r2SCAN+rVV10 run on ScGe3BiTe6 (R3m) finished: unit cell dimension a = 4.170 angstrom, lattice constant c = 65.01 angstrom, ρ_calc = 6.296 g/cm3, mean nearest-neighbor separation = 2.869 angstrom, shortest bond length from Ge to its first coordination sphere = 2.787 angstrom, d_max from Ge to its first coordination shell = 2.811 angstrom
MVS run on triclinic tetrathiafulvalene (C₆H₄S₄) (remark: doubtful) finished: hole effective mass mh* harmonically averaged over directions = 3.095 m_e
PET-OMat-S (machine-learned potential) run on Ti2MoS2Se4 (P3m1) (remark: doubtful: it includes the strain energy of another functional's geometry) finished: E_form = -0.9 eV/atom
GW (G₀W₀@r2SCAN) run on Ba₄BiI₅ (Immm), +1.12% shear, axes [010] and [001] finished: calculated smallest direct gap = 2.464 eV
r2SCAN meta-GGA run on RuIrO₄ (Cmmm), ε_[010] = +2%, uniaxial finished: atomic volume = 11 Å3/atom
HSE12s run on Hf₆C (P3̄1m) finished: atomic volume = 20 Å3/atom
r2SCAN meta-GGA run on AgSbF₄ (Pmn2₁) (remark: doubtful) finished: hole effective mass mh* harmonically averaged over directions = 5.694 m_e
PET-OMat-S (machine-learned potential) run on HfTi3O8 (Immm) finished: atomic volume = 11 Å3/atom
r2SCAN meta-GGA run on TaNb₂Mo₈ (C2/m), (001)-plane biaxial strain: +2% finished: d_max from Nb to its first coordination shell = 3.217 angstrom, strain perpendicular to the (001) plane = -1.924 %
HSE06 hybrid DFT run on Pb2GeCl6 (C2/m), on the lattice of Pb2GeBr6 finished: calculated smallest direct gap = 3.829 eV, hole effective mass mh* harmonically averaged over directions = 1.821 m_e
r2SCAN meta-GGA run on Y6Al3O2 (I4/mmm), on the lattice of Y6In3O2 finished: single-crystal elastic constant C33 = 83.69 GPa, single-crystal elastic constant C44 = 26.41 GPa, Poisson's ratio from the Hill-averaged bulk and shear moduli = 0.261, aggregate compressional wave velocity VP = 4.996 km/s, polycrystalline transverse sound velocity = 2.840 km/s, Debye temperature ΘD from the average sound velocity = 323.1 K
r2SCAN meta-GGA run on PbB2HfO6 (R-3) finished: me* = 0.70 m_e